| Formula | Space group | System | Method | Result | experiment |
|---|---|---|---|---|---|
| tetragonal Cu₃AsS₄ | - | - | r2SCAN | theoretical density 4.511 g/cm3; mean nearest-neighbour distance 2.268 Å; a-axis length 5.259 Å; cell parameter along the c axis 10.48 Å; average distance from the As site to its 4 nearest neighbors 2.261 Å | density 4.478 g/cm³ (luzonite, 299 K, X-ray diffraction), a = 5.332 Å (luzonite) |
| BaAg5 | F-43m | - | r2SCAN | theoretical density 8.531 g/cm3; mean nearest-neighbour distance 3.000 Å; a-axis length 8.076 Å; average distance from the Ba site to its 16 nearest neighbors 3.388 Å | - |
| orthorhombic Ga₂Al₂P₃Sb | Amm2 | - | r2SCAN | theoretical density 3.775 g/cm3; mean nearest-neighbour distance 2.404 Å; a-axis length 3.986 Å; length of lattice vector b 7.986 Å; cell parameter along the c axis 11.28 Å; average distance from the P site to its 4 nearest neighbors 2.406 Å | - |
| MgLu3N | Pm-3m | - | r2SCAN | theoretical density 8.867 g/cm3; mean nearest-neighbour distance 2.558 Å; a-axis length 4.725 Å; average distance from the Lu site to its 2 nearest neighbors 2.362 Å | - |
| monoclinic BaSr₃Mg₂Sb₄ | Cm | - | r2SCAN | theoretical density 4.363 g/cm3; mean nearest-neighbour distance 3.069 Å; a-axis length 17.77 Å; length of lattice vector b 4.793 Å; cell parameter along the c axis 8.366 Å; conventional-cell β 90.47 degrees | - |
| monoclinic Hf₂TiO₆ | C2/m | - | r2SCAN | theoretical density 6.821 g/cm3; mean nearest-neighbour distance 1.973 Å; a-axis length 6.142 Å; length of lattice vector b 8.654 Å; cell parameter along the c axis 5.391 Å; conventional-cell β 121.7 degrees | - |
| tetragonal PdNi₂ZnCd₂ | I4mm | - | r2SCAN | theoretical density 9.859 g/cm3; mean nearest-neighbour distance 2.627 Å; a-axis length 4.118 Å; cell parameter along the c axis 20.42 Å; average distance between Zn and its 13 nearest neighbours 2.752 Å; average distance between Cd and its 13 nearest neighbours 2.806 Å | - |
| Ag2InGaO4 | R-3m | 2 + 2 superlattice | r2SCAN | theoretical density 7.230 g/cm3; mean nearest-neighbour distance 2.078 Å; a-axis length 3.128 Å; cell parameter along the c axis 75.48 Å; average distance between Ga and its 6 nearest neighbours 2.043 Å; average distance between In and its 6 nearest neighbours 2.142 Å | - |
| cubic CdNbCu₄ | F4̄3m | - | r2SCAN | theoretical density 9.253 g/cm3; mean nearest-neighbour distance 2.579 Å; a-axis length 6.909 Å; average distance from the Cd site to its 16 nearest neighbors 2.897 Å | - |
| Cs2K2Cd4As3P | Cm | - | r2SCAN | theoretical density 4.553 g/cm3; mean nearest-neighbour distance 2.972 Å; a-axis length 22.99 Å; length of lattice vector b 4.524 Å; cell parameter along the c axis 7.829 Å; conventional-cell β 109.9 degrees | - |
| cubic NaLuRuH₆ | F4̄3m | - | r2SCAN | theoretical density 6.211 g/cm3; mean nearest-neighbour distance 1.857 Å; a-axis length 6.884 Å; average distance from the Lu site to its 12 nearest neighbors 2.434 Å | - |
| CoFeB2 | Amm2 | - | r2SCAN | theoretical density 7.285 g/cm3; mean nearest-neighbour distance 1.955 Å; a-axis length 2.965 Å; length of lattice vector b 2.878 Å; cell parameter along the c axis 7.289 Å; average distance from the Fe site to its 7 nearest neighbors 2.120 Å | - |
| tetragonal Sr₂PbSnO | P4/mmm | - | r2SCAN | theoretical density 6.513 g/cm3; mean nearest-neighbour distance 2.752 Å; a-axis length 5.075 Å; cell parameter along the c axis 5.120 Å; average distance between Sr and its 2 nearest neighbours 2.537 Å; average distance between Pb and its 2 nearest neighbours 2.560 Å | - |
| monoclinic Mg₂Zn₃S₂SeTe₂ | Cm | - | r2SCAN | theoretical density 4.268 g/cm3; mean nearest-neighbour distance 2.446 Å; a-axis length 13.77 Å; length of lattice vector b 4.139 Å; cell parameter along the c axis 10.08 Å; conventional-cell β 119.4 degrees | - |
| monoclinic Hf₂ZrSe₆ | Cm | - | r2SCAN | theoretical density 6.598 g/cm3; mean nearest-neighbour distance 2.645 Å; a-axis length 19.70 Å; length of lattice vector b 3.814 Å; cell parameter along the c axis 6.176 Å; conventional-cell β 90.69 degrees | - |
| hexagonal In₃AsO₄ | P6₃ | - | PBEsol | theoretical density 5.320 g/cm3; mean nearest-neighbour distance 1.961 Å; a-axis length 8.364 Å; cell parameter along the c axis 4.981 Å; average distance from the In site to its 3 nearest neighbors 2.443 Å | - |
| BaZnAgGe2 | I-4m2 | - | r2SCAN | theoretical density 6.779 g/cm3; mean nearest-neighbour distance 2.796 Å; a-axis length 4.539 Å; cell parameter along the c axis 10.84 Å; average distance from the Zn site to its 4 nearest neighbors 2.676 Å | - |
| MnRuZn4 | P4/mmm | - | PBEsol | theoretical density 8.750 g/cm3; mean nearest-neighbour distance 2.573 Å; a-axis length 2.851 Å; cell parameter along the c axis 9.750 Å; average distance from the Ru site to its 12 nearest neighbors 2.669 Å | - |
| cubic ZrNi₄In | F4̄3m | - | r2SCAN | theoretical density 9.065 g/cm3; mean nearest-neighbour distance 2.563 Å; a-axis length 6.861 Å; average distance from the In site to its 16 nearest neighbors 2.876 Å | - |
| monoclinic W₄S₆TeSe | Cm | - | HSE06+D3 | theoretical density 8.134 g/cm3; mean nearest-neighbour distance 2.425 Å; a-axis length 11.05 Å; length of lattice vector b 6.399 Å; cell parameter along the c axis 7.525 Å; conventional-cell β 119.5 degrees | - |
| rhombohedral In₇PAs₅Sb | R3m | - | r2SCAN | theoretical density 5.440 g/cm3; mean nearest-neighbour distance 2.639 Å; a-axis length 4.343 Å; cell parameter along the c axis 74.60 Å; average distance from the In site to its 4 nearest neighbors 2.663 Å | - |
| SbAsN6 | R3 | - | r2SCAN | theoretical density 4.950 g/cm3; mean nearest-neighbour distance 1.580 Å; a-axis length 7.048 Å; cell parameter along the c axis 6.569 Å; mean first-shell distance at the N site 1.545 Å | - |
| tetragonal LaRhGa₃ | I4mm | - | r2SCAN | theoretical density 7.578 g/cm3; mean nearest-neighbour distance 2.617 Å; a-axis length 4.332 Å; cell parameter along the c axis 10.53 Å; mean first-shell distance at the Ga site 2.611 Å | - |
| In3AlGa3SbAs6 | Cm | - | r2SCAN | theoretical density 5.274 g/cm3; mean nearest-neighbour distance 2.513 Å; a-axis length 18.30 Å; length of lattice vector b 4.182 Å; cell parameter along the c axis 10.21 Å; conventional-cell β 111.9 degrees | - |